First-principles data

Within r2SCAN on HSE06 geometries, Nb on Hf's site next to interstitial N in monoclinic HfO2 (P21/c) (charge -1, spin 1/2, about C1 symmetry, nucleus: Nb with 7 O at 2.00 to 2.33 Å and 1 N at 2.10 Å, part of the defect and with the most spin) (remark: not checked against measurements; this charge is never the stable one) is found to have a quadrupole coupling eQVzz/h of ⁹³Nb of 66.8 MHz.